The 119Sn Mössbauer spectrum of Ba3SnP3 (Pnma) was studied in r²SCAN+rVV10, where its δ(Sn) relative to CaSnO₃ or SnO₂ equals 2.07 mm/s, its Sn quadrupole splitting equals 0.85 mm/s, its Vzz(Sn) equals -9.98 ×10²¹ V/m² and its Sn-site field-gradient asymmetry parameter equals 0.37.
Within DFT-r2SCAN, Sn-119 Moessbauer spectrometry of CsSnSbF₆ (P3) is found to have a δ(Sn) relative to CaSnO₃ or SnO₂ of 3.30 mm/s, a Sn quadrupole splitting of 2.09 mm/s, a Vzz(Sn) of -25.2 ×10²¹ V/m² and a Sn-site field-gradient asymmetry parameter of 0.00.
Sn-119 Moessbauer spectrometry of ordered SrMg₂Sn₀.₅Ge₁.₅ (P4̄m2) was studied in DFT-r2SCAN, where its δ(Sn) relative to CaSnO₃ or SnO₂ equals 2.17 mm/s, its Sn quadrupole splitting equals 2.02 mm/s, its Vzz(Sn) equals -24.4 ×10²¹ V/m² and its Sn-site field-gradient asymmetry parameter equals 0.00.
Within r²SCAN+rVV10, Sn-119 Moessbauer spectrometry of BaSnTe₃ (C2/m) is found to have a δ(Sn) relative to CaSnO₃ or SnO₂ of 1.92 mm/s, a Sn quadrupole splitting of 0.75 mm/s, a Vzz(Sn) of -7.94 ×10²¹ V/m² and a Sn-site field-gradient asymmetry parameter of 0.96.
Sn-119 Moessbauer spectrometry of Rb₂NpSnSe₄ (P2/m) was studied in r²SCAN+rVV10, where its δ(Sn) relative to CaSnO₃ or SnO₂ equals 3.76 mm/s, its Sn quadrupole splitting equals -0.16 mm/s, its Vzz(Sn) equals 1.98 ×10²¹ V/m² and its Sn-site field-gradient asymmetry parameter equals 0.02.
Within DFT-r2SCAN, Sn-119 Moessbauer spectrometry of Zr₄SnC₂S (P6̄m2) is found to have a δ(Sn) relative to CaSnO₃ or SnO₂ of 2.09 mm/s, a Sn quadrupole splitting of 2.64 mm/s, a Vzz(Sn) of -31.9 ×10²¹ V/m² and a Sn-site field-gradient asymmetry parameter of 0.00.
Within DFT-r2SCAN, Sn-119 Moessbauer spectrometry of MgCoSnO₄ (Imma) is found to have a δ(Sn) relative to CaSnO₃ or SnO₂ of 0.26 mm/s, a Sn quadrupole splitting of 0.79 mm/s, a Vzz(Sn) of -8.82 ×10²¹ V/m² and a Sn-site field-gradient asymmetry parameter of 0.72.
Within DFT-r2SCAN, Sn-119 Moessbauer spectrometry of La₂Fe₂Sn₂C (C2/m) is found to have a δ(Sn) relative to CaSnO₃ or SnO₂ of 1.83 mm/s, a Sn quadrupole splitting of -1.47 mm/s, a Vzz(Sn) of 16.8 ×10²¹ V/m² and a Sn-site field-gradient asymmetry parameter of 0.59.
The 119Sn Mössbauer spectrum of Sr2SnN2 (Cmce) was studied in DFT-r2SCAN, where its δ(Sn) relative to CaSnO₃ or SnO₂ equals 1.76 mm/s, its Sn quadrupole splitting equals -1.86 mm/s, its Vzz(Sn) equals 22.2 ×10²¹ V/m² and its Sn-site field-gradient asymmetry parameter equals 0.27.
Within DFT-r2SCAN, the 119Sn Mössbauer spectrum of Li2USnCl8 (P-1) is found to have a δ(Sn) relative to CaSnO₃ or SnO₂ of 4.35 mm/s, a Sn quadrupole splitting of 0.81 mm/s, a Vzz(Sn) of -9.35 ×10²¹ V/m² and a Sn-site field-gradient asymmetry parameter of 0.54.
Within DFT-r2SCAN, Sn-119 Moessbauer spectrometry of La₂GaSn (Amm2) is found to have a δ(Sn) relative to CaSnO₃ or SnO₂ of 1.86 mm/s, a Sn quadrupole splitting of 0.91 mm/s, a Vzz(Sn) of -10.1 ×10²¹ V/m² and a Sn-site field-gradient asymmetry parameter of 0.75.
Sn-119 Moessbauer spectrometry of CaIrGaSn (Cmc2₁) was studied in DFT-r2SCAN, where its δ(Sn) relative to CaSnO₃ or SnO₂ equals 1.75 mm/s, its Sn quadrupole splitting equals -0.96 mm/s, its Vzz(Sn) equals 11.5 ×10²¹ V/m² and its Sn-site field-gradient asymmetry parameter equals 0.14.
Sn-119 Moessbauer spectrometry of AlSnAsO₆ (P3̄1c) was studied in DFT-r2SCAN, where its δ(Sn) relative to CaSnO₃ or SnO₂ equals -0.01 mm/s, its Sn quadrupole splitting equals 0.21 mm/s, its Vzz(Sn) equals -2.59 ×10²¹ V/m² and its Sn-site field-gradient asymmetry parameter equals 0.00.
Within DFT-r2SCAN, Sn-119 Moessbauer spectrometry of Ti₈IrSn₂ (Immm) is found to have a δ(Sn) relative to CaSnO₃ or SnO₂ of 1.49 mm/s, a Sn quadrupole splitting of 0.50 mm/s, a Vzz(Sn) of -5.64 ×10²¹ V/m² and a Sn-site field-gradient asymmetry parameter of 0.65.
Within r²SCAN+rVV10, the 119Sn Mössbauer spectrum of KGaSnTe3 (Cmcm) is found to have a δ(Sn) relative to CaSnO₃ or SnO₂ of 3.56 mm/s, a Sn quadrupole splitting of -0.07 mm/s, a Vzz(Sn) of 0.79 ×10²¹ V/m² and a Sn-site field-gradient asymmetry parameter of 0.06.
Within DFT-r2SCAN, the 119Sn Mössbauer spectrum of MgInSn2 (Cmcm) is found to have a δ(Sn) relative to CaSnO₃ or SnO₂ of 2.60 mm/s, a Sn quadrupole splitting of -0.75 mm/s, a Vzz(Sn) of 8.70 ×10²¹ V/m² and a Sn-site field-gradient asymmetry parameter of 0.48.
Sn-119 Moessbauer spectrometry of AgInSnSe₃ (Cmcm) was studied in r²SCAN+rVV10, where its δ(Sn) relative to CaSnO₃ or SnO₂ equals 3.09 mm/s, its Sn quadrupole splitting equals -1.36 mm/s, its Vzz(Sn) equals 14.4 ×10²¹ V/m² and its Sn-site field-gradient asymmetry parameter equals 0.95.
Within DFT-r2SCAN, the 119Sn Mössbauer spectrum of SnMoO4 (I41md) is found to have a δ(Sn) relative to CaSnO₃ or SnO₂ of 0.20 mm/s, a Sn quadrupole splitting of -0.63 mm/s, a Vzz(Sn) of 7.54 ×10²¹ V/m² and a Sn-site field-gradient asymmetry parameter of 0.19.
Sn-119 Moessbauer spectrometry of SnO (I4/m) was studied in r²SCAN+rVV10, where its δ(Sn) relative to CaSnO₃ or SnO₂ equals 2.75 mm/s, its Sn quadrupole splitting equals 1.63 mm/s, its Vzz(Sn) equals -19.4 ×10²¹ V/m² and its Sn-site field-gradient asymmetry parameter equals 0.29.
The 119Sn Mössbauer spectrum of BaIrSn2Ge (I4mm) was studied in DFT-r2SCAN, where its δ(Sn) relative to CaSnO₃ or SnO₂ equals 2.08 mm/s, its Sn quadrupole splitting equals -2.29 mm/s, its Vzz(Sn) equals 27.6 ×10²¹ V/m² and its Sn-site field-gradient asymmetry parameter equals 0.11.
Sn-119 Moessbauer spectrometry of BaSnS₂ (Pmc2₁) was studied in r²SCAN+rVV10, where its δ(Sn) relative to CaSnO₃ or SnO₂ equals 2.94 mm/s, its Sn quadrupole splitting equals 1.87 mm/s, its Vzz(Sn) equals -22.5 ×10²¹ V/m² and its Sn-site field-gradient asymmetry parameter equals 0.16.
Sn-119 Moessbauer spectrometry of Sr₂GaSnAs (P2₁/m) was studied in r²SCAN+rVV10, where its δ(Sn) relative to CaSnO₃ or SnO₂ equals 1.98 mm/s, its Sn quadrupole splitting equals 0.63 mm/s, its Vzz(Sn) equals -6.73 ×10²¹ V/m² and its Sn-site field-gradient asymmetry parameter equals 0.91.
Within DFT-r2SCAN, Sn-119 Moessbauer spectrometry of Ag₈In₂Sn (C2/m) is found to have a δ(Sn) relative to CaSnO₃ or SnO₂ of 2.08 mm/s.
Within DFT-r2SCAN, Sn-119 Moessbauer spectrometry of TaRhSn (F4̄3m) is found to have a δ(Sn) relative to CaSnO₃ or SnO₂ of 1.39 mm/s and a Sn quadrupole splitting of 0.00 mm/s.
Within r²SCAN+rVV10, Sn-119 Moessbauer spectrometry of BaAg₂SnSe₃S (P1) is found to have a δ(Sn) relative to CaSnO₃ or SnO₂ of 1.53 mm/s, a Sn quadrupole splitting of 0.12 mm/s, a Vzz(Sn) of -1.41 ×10²¹ V/m² and a Sn-site field-gradient asymmetry parameter of 0.33.
Sn-119 Moessbauer spectrometry of chalcopyrite MgSnSb₂ was studied in r²SCAN+rVV10, where its δ(Sn) relative to CaSnO₃ or SnO₂ equals 1.92 mm/s, its Sn quadrupole splitting equals -0.05 mm/s, its Vzz(Sn) equals 0.56 ×10²¹ V/m² and its Sn-site field-gradient asymmetry parameter equals 0.00.
Sn-119 Moessbauer spectrometry of Mg₂In₃Sn₂ (P1̄) was studied in DFT-r2SCAN, where its δ(Sn) relative to CaSnO₃ or SnO₂ equals 2.67 mm/s, its Sn quadrupole splitting equals -0.53 mm/s, its Vzz(Sn) equals 5.81 ×10²¹ V/m² and its Sn-site field-gradient asymmetry parameter equals 0.84.
Within DFT-r2SCAN, Sn-119 Moessbauer spectrometry of BaSnV₂O₈ (C2/m) is found to have a δ(Sn) relative to CaSnO₃ or SnO₂ of -0.03 mm/s, a Sn quadrupole splitting of 0.19 mm/s, a Vzz(Sn) of -2.04 ×10²¹ V/m² and a Sn-site field-gradient asymmetry parameter of 0.94.
Sn-119 Moessbauer spectrometry of CoSn₂F₁₁ (Ibam) was studied in DFT-r2SCAN, where its δ(Sn) relative to CaSnO₃ or SnO₂ equals -0.36 mm/s, its Sn quadrupole splitting equals 0.81 mm/s, its Vzz(Sn) equals -8.75 ×10²¹ V/m² and its Sn-site field-gradient asymmetry parameter equals 0.86.
Within DFT-r2SCAN, the 119Sn Mössbauer spectrum of CaPdSn2 (Cmcm) is found to have a δ(Sn) relative to CaSnO₃ or SnO₂ of 2.10 mm/s, a Sn quadrupole splitting of -1.14 mm/s, a Vzz(Sn) of 13.2 ×10²¹ V/m² and a Sn-site field-gradient asymmetry parameter of 0.50.
The 119Sn Mössbauer spectrum of Ba2Pd4SnGe3 (P-4m2) was studied in DFT-r2SCAN, where its δ(Sn) relative to CaSnO₃ or SnO₂ equals 2.04 mm/s, its Sn quadrupole splitting equals 1.44 mm/s, its Vzz(Sn) equals -17.3 ×10²¹ V/m² and its Sn-site field-gradient asymmetry parameter equals 0.00.
Sn-119 Moessbauer spectrometry of FeSn₄ (P4/mmm) was studied in DFT-r2SCAN, where its δ(Sn) relative to CaSnO₃ or SnO₂ equals 2.21 mm/s, its Sn quadrupole splitting equals 0.55 mm/s, its Vzz(Sn) equals -6.42 ×10²¹ V/m² and its Sn-site field-gradient asymmetry parameter equals 0.45.